Simulation summary

[r²SCAN] Ga10LiMgO16 [C222_1, orthorhombic]: ρ0λ = 57.7 10⁻¹⁶ Ω m², resistivity × electron MFP, best axis = 54.3 10⁻¹⁶ Ω m², product of bulk resistivity and mean free path along the least favourable axis = 59.9 10⁻¹⁶ Ω m², degree of current spin polarization (negative when minority-spin dominated) = 0.00 %
[r2SCAN+rVV10] Au3Cs2 [Immm, orthorhombic]: ρ0λ = 33.8 10⁻¹⁶ Ω m², resistivity × electron MFP, best axis = 24.1 10⁻¹⁶ Ω m², product of bulk resistivity and mean free path along the least favourable axis = 147.2 10⁻¹⁶ Ω m², degree of current spin polarization (negative when minority-spin dominated) = 0.00 %
[r²SCAN] NaSr2Ge2 [P4/mbm]: ρ0λ = 33.8 10⁻¹⁶ Ω m², resistivity × electron MFP, best axis = 23.3 10⁻¹⁶ Ω m², product of bulk resistivity and mean free path along the least favourable axis = 43.7 10⁻¹⁶ Ω m², degree of current spin polarization (negative when minority-spin dominated) = 0.00 %
[r2SCAN+rVV10] CTa [P6_3/mmc, hexagonal]: ρ0λ = 17.7 10⁻¹⁶ Ω m², resistivity × electron MFP, best axis = 17.6 10⁻¹⁶ Ω m², product of bulk resistivity and mean free path along the least favourable axis = 17.8 10⁻¹⁶ Ω m², degree of current spin polarization (negative when minority-spin dominated) = 0.00 %
[r²SCAN] Fe5Ni4Si18 [I4/mmm, tetragonal]: ρ0λ = 13.7 10⁻¹⁶ Ω m², resistivity × electron MFP, best axis = 13.2 10⁻¹⁶ Ω m², product of bulk resistivity and mean free path along the least favourable axis = 15.0 10⁻¹⁶ Ω m², degree of current spin polarization (negative when minority-spin dominated) = 0.00 %
[r²SCAN] N12Sc7Ti4 [P-1, triclinic]: ρ0λ = 40.3 10⁻¹⁶ Ω m², resistivity × electron MFP, best axis = 29.2 10⁻¹⁶ Ω m², product of bulk resistivity and mean free path along the least favourable axis = 63.5 10⁻¹⁶ Ω m², degree of current spin polarization (negative when minority-spin dominated) = 0.00 %
[r2SCAN+rVV10] Ba2BiF2 [I4/mmm, tetragonal]: ρ0λ = 31.2 10⁻¹⁶ Ω m², resistivity × electron MFP, best axis = 20.8 10⁻¹⁶ Ω m², degree of current spin polarization (negative when minority-spin dominated) = 0.00 %